Simulation summary

- amorphous aluminum lanthanum barium oxynitride (La/(Al+La+Ba) = 0.15, Ba/(Al+La+Ba) = 0.14, N/(N+O) = 0.32): r2SCAN+rVV10 (remark: a learned potential made the glass) Cahill-Pohl minimum thermal conductivity at 300 K 1.0 W/(m K), Cahill-Pohl minimum thermal conductivity at high temperature 1.2 W/(m K), longitudinal speed of sound 5.99 km/s, transverse speed of sound 3.25 km/s
- amorphous C67H33 at 2.654 g/cm³: r2SCAN+rVV10 (remark: a learned potential made the glass; the glass is under strong stress) Cahill-Pohl minimum thermal conductivity at 300 K 2.0 W/(m K), Cahill-Pohl minimum thermal conductivity at high temperature 5.9 W/(m K), longitudinal speed of sound 14.5 km/s, transverse speed of sound 8.66 km/s
- amorphous Zn67In20Ga13 oxide: r2SCAN+rVV10 (remark: a learned potential made the glass) Cahill-Pohl minimum thermal conductivity at 300 K 0.92 W/(m K), Cahill-Pohl minimum thermal conductivity at high temperature 1.0 W/(m K), longitudinal speed of sound 4.99 km/s, transverse speed of sound 2.46 km/s
- a-Hf₀.₄₂La₀.₃₁Al₀.₁₅Zr₀.₁₂O₁.₇₇: r2SCAN+rVV10 (remark: a learned potential made the glass) Cahill-Pohl minimum thermal conductivity at 300 K 0.87 W/(m K), Cahill-Pohl minimum thermal conductivity at high temperature 0.96 W/(m K), longitudinal speed of sound 4.78 km/s, transverse speed of sound 2.50 km/s
- a-Zn₀.₈Sn₀.₂Ox: r2SCAN+rVV10 (remark: a learned potential made the glass) Cahill-Pohl minimum thermal conductivity at 300 K 0.94 W/(m K), Cahill-Pohl minimum thermal conductivity at high temperature 1.1 W/(m K), longitudinal speed of sound 5.04 km/s, transverse speed of sound 2.51 km/s
- a-Si₀.₅₆B₀.₂₅Ge₀.₁Li₀.₀₉O₁.₇₄: r2SCAN+rVV10 (remark: a learned potential made the glass) Cahill-Pohl minimum thermal conductivity at 300 K 0.94 W/(m K), Cahill-Pohl minimum thermal conductivity at high temperature 1.0 W/(m K), longitudinal speed of sound 4.98 km/s, transverse speed of sound 2.96 km/s
- a-B-H-N (27 at.% H and 5 at.% N, balance B, ρ = 1.439 g/cm³): r2SCAN+rVV10 (remark: a learned potential made the glass) Cahill-Pohl minimum thermal conductivity at 300 K 1.6 W/(m K), Cahill-Pohl minimum thermal conductivity at high temperature 2.2 W/(m K), longitudinal speed of sound 7.89 km/s, transverse speed of sound 4.92 km/s
- a-Ge₀.₂₃As₀.₂₈Se₀.₃₂S₀.₁₇: r2SCAN+rVV10 (remark: a learned potential made the glass; its conductivities tend to be high) Cahill-Pohl minimum thermal conductivity at 300 K 0.32 W/(m K), Cahill-Pohl minimum thermal conductivity at high temperature 0.32 W/(m K), longitudinal speed of sound 2.54 km/s, transverse speed of sound 1.42 km/s
- a-Si₀.₂₅As₀.₀₅Se₀.₇: r2SCAN+rVV10 (remark: a learned potential made the glass; its conductivities tend to be high) Cahill-Pohl minimum thermal conductivity at 300 K 0.24 W/(m K), Cahill-Pohl minimum thermal conductivity at high temperature 0.24 W/(m K), longitudinal speed of sound 2.13 km/s, transverse speed of sound 1.12 km/s
- a-Hf₀.₅Lu₀.₅O₁.₇₅: r2SCAN+rVV10 (remark: a learned potential made the glass) Cahill-Pohl minimum thermal conductivity at 300 K 0.82 W/(m K), Cahill-Pohl minimum thermal conductivity at high temperature 0.89 W/(m K), longitudinal speed of sound 4.38 km/s, transverse speed of sound 2.35 km/s
- a-B₀.₂₆C₀.₆₅N₀.₀₉ (ρ = 2.382 g/cm³): r2SCAN+rVV10 (remark: a learned potential made the glass) Cahill-Pohl minimum thermal conductivity at 300 K 1.8 W/(m K), Cahill-Pohl minimum thermal conductivity at high temperature 3.6 W/(m K), longitudinal speed of sound 12.5 km/s, transverse speed of sound 7.09 km/s
- a-Ga₀.₁₂Sb₀.₅Te₀.₃₈: r2SCAN+rVV10 (remark: a learned potential made the glass; its conductivities tend to be high) Cahill-Pohl minimum thermal conductivity at 300 K 0.28 W/(m K), Cahill-Pohl minimum thermal conductivity at high temperature 0.28 W/(m K), longitudinal speed of sound 2.48 km/s, transverse speed of sound 1.38 km/s
- amorphous silicon oxynitride (N/(N+O) = 0.26): r2SCAN+rVV10 (remark: a learned potential made the glass; the cells have voids) Cahill-Pohl minimum thermal conductivity at 300 K 1.2 W/(m K), Cahill-Pohl minimum thermal conductivity at high temperature 1.5 W/(m K), longitudinal speed of sound 7.18 km/s, transverse speed of sound 4.24 km/s
- amorphous As9Se51Te40: r2SCAN+rVV10 (remark: a learned potential made the glass; its conductivities tend to be high) Cahill-Pohl minimum thermal conductivity at 300 K 0.23 W/(m K), Cahill-Pohl minimum thermal conductivity at high temperature 0.24 W/(m K), longitudinal speed of sound 2.09 km/s, transverse speed of sound 1.11 km/s
- a-C-Si-H (19 at.% Si and 11 at.% H, balance C, ρ = 2.460 g/cm³): r2SCAN+rVV10 (remark: a learned potential made the glass) Cahill-Pohl minimum thermal conductivity at 300 K 1.7 W/(m K), Cahill-Pohl minimum thermal conductivity at high temperature 2.8 W/(m K), longitudinal speed of sound 10.5 km/s, transverse speed of sound 6.06 km/s
- a-Hf₀.₆₁Si₀.₃₉O₂: r2SCAN+rVV10 (remark: a learned potential made the glass) Cahill-Pohl minimum thermal conductivity at 300 K 0.92 W/(m K), Cahill-Pohl minimum thermal conductivity at high temperature 1.0 W/(m K), longitudinal speed of sound 4.73 km/s, transverse speed of sound 2.61 km/s
- a-C-N-Si-H (28 at.% N, 25 at.% Si and 5 at.% H, balance C, ρ = 2.903 g/cm³): r2SCAN+rVV10 (remark: a learned potential made the glass; the alloy has partly unmixed) Cahill-Pohl minimum thermal conductivity at 300 K 1.7 W/(m K), Cahill-Pohl minimum thermal conductivity at high temperature 3.0 W/(m K), longitudinal speed of sound 11.0 km/s, transverse speed of sound 6.34 km/s
- amorphous Si36As28Se36: r2SCAN+rVV10 (remark: a learned potential made the glass; its conductivities tend to be high) Cahill-Pohl minimum thermal conductivity at 300 K 0.38 W/(m K), Cahill-Pohl minimum thermal conductivity at high temperature 0.39 W/(m K), longitudinal speed of sound 3.00 km/s, transverse speed of sound 1.71 km/s
- amorphous Zn65Zr28Ga7 oxide: r2SCAN+rVV10 (remark: a learned potential made the glass) Cahill-Pohl minimum thermal conductivity at 300 K 1.0 W/(m K), Cahill-Pohl minimum thermal conductivity at high temperature 1.2 W/(m K), longitudinal speed of sound 5.53 km/s, transverse speed of sound 2.70 km/s
- a-Sn₀.₈In₀.₁₄Si₀.₀₆O₁.₉₃: r2SCAN+rVV10 (remark: a learned potential made the glass) Cahill-Pohl minimum thermal conductivity at 300 K 0.93 W/(m K), Cahill-Pohl minimum thermal conductivity at high temperature 1.0 W/(m K), longitudinal speed of sound 5.08 km/s, transverse speed of sound 2.60 km/s
- a-Ag₀.₁₁As₀.₃₁S₀.₅₈: r2SCAN+rVV10 (remark: a learned potential made the glass; its conductivities tend to be high) Cahill-Pohl minimum thermal conductivity at 300 K 0.39 W/(m K), Cahill-Pohl minimum thermal conductivity at high temperature 0.40 W/(m K), longitudinal speed of sound 2.93 km/s, transverse speed of sound 1.56 km/s
- a-Si-H (5 at.% H, balance Si, ρ = 2.243 g/cm³): r2SCAN+rVV10 (remark: a learned potential made the glass) Cahill-Pohl minimum thermal conductivity at 300 K 1.0 W/(m K), Cahill-Pohl minimum thermal conductivity at high temperature 1.3 W/(m K), longitudinal speed of sound 7.59 km/s, transverse speed of sound 4.44 km/s
- a-La₀.₅₄Hf₀.₄₆O₁.₇₃: r2SCAN+rVV10 (remark: a learned potential made the glass) Cahill-Pohl minimum thermal conductivity at 300 K 0.74 W/(m K), Cahill-Pohl minimum thermal conductivity at high temperature 0.80 W/(m K), longitudinal speed of sound 4.40 km/s, transverse speed of sound 2.20 km/s
- amorphous Sb59S29Te12: r2SCAN+rVV10 (remark: a learned potential made the glass; its conductivities tend to be high) Cahill-Pohl minimum thermal conductivity at 300 K 0.28 W/(m K), Cahill-Pohl minimum thermal conductivity at high temperature 0.29 W/(m K), longitudinal speed of sound 2.43 km/s, transverse speed of sound 1.32 km/s